| Crystal | Case | Theory | Remark | Result |
|---|---|---|---|---|
| amorphous InGaZnO4 with 6.9 OH per nm² | band of the torsion of OH bonded to Ga (one mode per cell) at the reacting site before the step O-H* + AlMe3 → O-AlMe2* + CH4, 1.2 nm² cell | r2SCAN+rVV10 | such values missed their lab check in r2SCAN+rVV10; one small patch, and a learned potential made the glass | harmonic vibrational frequency 522 cm-1; harmonic wavenumber after deuteration (H → D) 381 cm-1 |
| (101) surface of α-cristobalite SiO2 with 4.9 Q³ silanols/nm² | band of the Ta-O stretch of OH bonded to Hf and Ta (one mode per cell) at the reacting site after the step Ta-O-H* + HfCl4 → Ta-O-HfCl3* + HCl (earlier: TaCl5 binds at O-H and loses Cl as HCl, then H2O replaces the grafted group's Cl with OH, releasing HCl (four times)), 1.6 nm² cell | DFT (PBEsol) | such values missed their lab check in r2SCAN+rVV10; the product may have lower forms | harmonic vibrational frequency 477 cm-1 |
| hydroxylated (1-102) face of α-Al2O3 with 4.1 singly coordinated and 4.1 multiply coordinated OH groups per nm² | band of the O-H stretch of hydrogen-bonded OH bonded to three Al (the lower in wavenumber of 2 such; one mode per cell) at the reacting site after the step O-H* + HfCl4 → O-HfCl3* + HCl, 1.2 nm² cell | DFT (PBEsol) | such values missed their lab check in r2SCAN+rVV10; the product may have lower forms | harmonic vibrational frequency 2096 cm-1 |
| H-terminated Si(100)-(2×1) (one H per dimer atom) | gain peak (mostly the Si-H stretch of SiH bonded to three Si; the higher in wavenumber of 2 such) in the infrared difference spectrum (after less before, reacting groups only, field normal to the surface, 20 cm-1 line width) of the step Si-H* + Hf(MeCp)2Me(OMe) → Si-Hf(MeCp)2(OMe)* + CH4, 1.2 nm² cell | r2SCAN+rVV10 | the product may have lower forms | harmonic vibrational frequency 2200 cm-1 |